PBEsol predicts that Fe2Al (P-3m1) has a c12 of 120.2 GPa, a c13 of 70.81 GPa, a c33 of 354.1 GPa, a c44 of 79.49 GPa, a maximum local spin moment of 2.143 μ_B and a polycrystalline Poisson's ratio ν (Hill average) of 0.291.
r2SCAN gives Cu3In2Sb3Sn (No. 8) ([010] axis strained uniaxially by -3%) (remark: doubtful: the reference from which the result counts may be unsound) a minimum first-shell distance around Cu of 2.712 angstrom and an average lateral strain of 1.531 %.
LDA predicts that ordered Cs2AgP0.5As0.5 (No. 38) has a hole effective mass (harmonic mean over directions) of 1.004 m0.
LDA gives AgCu2Sn4 (No. 166) a cell volume per atom of 20.5 Å³/atom.